Computed values

According to harmonic transition-state theory on rev-vdW-DF2, the reaction Ru(EtCp)* + H* → Ru* + EtCpH* on Ru(0001) (EtCpH: 1-ethylcyclopentadiene) (remark: this method missed its lab check on barriers; the saddle has no imaginary mode on a rigid slab; the saddle is only one stage's, and another may be higher; DFT didn't follow the whole path) has a log10 of the forward rate constant in s⁻¹ at 200 °C, per site at unit coverages of -5.5, a log10 of the forward rate constant in s⁻¹ at 300 °C, per site at unit coverages of -2.6, a log10 of the forward rate constant in s⁻¹ at 400 °C, per site at unit coverages of -0.5 and a log10 of the backward rate constant in site⁻¹ s⁻¹ at 300 °C and unit coverages of 5.4.
At the harmonic transition-state theory on RPBE//rev-vdW-DF2 level, the reaction acac* + H2O* → Hacac* + OH* on Mo(111) (Hacac: acetylacetone (enol), acac: acetylacetonate) shows a log10 of the forward rate constant in s⁻¹ at 200 °C, per site at unit coverages of 10.7, a log10 of the forward rate constant in s⁻¹ at 300 °C, per site at unit coverages of 11.0, a log10 of the forward rate constant in s⁻¹ at 400 °C, per site at unit coverages of 11.2 and a log10 of the backward rate constant in site⁻¹ s⁻¹ at 300 °C and unit coverages of 13.1.